compound & space group & case & theory & remark & result \\
\hline
Cd2OS & P3m1, No. 156 & pressure: 1.5 GPa & r2SCANh & - & computed minimum vertical band gap 0.488 eV \\
NiCo3Si8 & Pm-3m, No. 221 & - & WC & - & DOS within ~0.4 eV of E_F 0.297 states/eV per atom \\
K2AlF5 & P4/mmm & - & SG4 & - & computed minimum vertical band gap 6.708 eV \\
GaIn2Ru6Hf3 & Immm, No. 71 & - & optB88-vdW & - & DOS within ~0.4 eV of E_F 0.913 states/eV per atom \\
Na3Fr2Cl5 & C2/m, No. 12 & - & DFT-r2SCAN & without LO-TO splitting & top zone-centre optical mode 198 cm⁻¹ \\
TaAu3 & Pmmn & - & DFT-r2SCAN & - & density 18.58 g/cm³; nearest-neighbor distance averaged over all atoms 2.787 Å; lattice constant a 4.716 Å; lattice constant b 6.091 Å; lattice constant c 4.802 Å; ⟨d⟩ from the Au site to its 12 NNs 2.906 Å \\
PtSr2Se & P4/mmm, No. 123 & - & DFT-r2SCAN & - & computed band gap 1.5 eV \\
Pt3Ni3Ge2Si & P-62m & - & DFT-PBEsol & - & formation enthalpy -0.5 eV per atom \\
TiZn6O8 & Fm-3m, No. 225 & uniaxially strained by +0.75% along [111] & DFT-r2SCAN & - & lattice constant a 8.534 Å; density 6.073 g/cm³; nearest-neighbor distance averaged over all atoms 2.053 Å; minimum first-shell distance around Ti 1.966 Å; largest Ti–ligand distance in the first coordination shell 1.966 Å; strain averaged over the two transverse directions -0.221 % \\
1T-TaSe2 & - & uniaxially strained by -1.6% along [11-20] & rev-vdW-DF2 & - & DOS within ~0.2 eV of E_F 0.511 states/eV per atom; average v_F 5.337 10⁵ m/s; elastic strain energy 2.288 meV per atom; uniaxial stress σ (positive in tension) -2.134 GPa \\
CuPd2 & I4/mmm, No. 139 & - & DFT-HSE06 & - & cell volume per atom 14 Å3/atom \\
Al2ZnAgLa & Imm2, No. 44 & - & DFT-HSE06 & doubtful: it includes the strain energy of another functional's geometry & formation enthalpy -0.4 eV per atom \\
IrTi2Si5 & C222, No. 21 & keeping the Ti2IrAl5 lattice & rSCAN & - & DOS within ~0.2 eV of E_F 0.533 states/eV per atom \\
Zn2Sc & P6/mmm, No. 191 & - & DFT-PBEsol & - & formation enthalpy -0.4 eV per atom \\
AlTa2TiC2 & P63/mmc, No. 194 & - & DFT-HSE06 & doubtful: it includes the strain energy of another functional's geometry & formation enthalpy -0.8 eV per atom \\
LiRb2CsF4 & Imm2, No. 44 & - & DFT-PBEsol & - & VRH shear modulus G 10.72 GPa; isotropic Young's modulus in the Voigt–Reuss–Hill (VRH) scheme 28.59 GPa; Poisson's ratio (Hill) 0.333; longitudinal sound speed in the polycrystalline material 3.262 km/s; transverse sound velocity v_t of the polycrystalline aggregate 1.631 km/s \\